DFT results

compound & space group & case & theory & density of states within about 0.4 eV of the Fermi energy [states/eV per atom] \\
\hline
Ru5Rh2Al7 & P2/m & Zn substituting for Al (site 3 of 4), 1 in 14 & LDA & 0.657 \\
Ge3SiSn3 & Imm2, no. 44 & - & rev-vdW-DF2 & 0.081 \\
Au3Ga4PdY2 & P-4m2, no. 115 & neutral vacancy on the Au sublattice (5-fold site), cell size N_atoms = 30 & optB88-vdW & 0.512 \\
IrNi3Sc2 & R-3m, no. 166 & - & rMS-RPBEl & 0.871 \\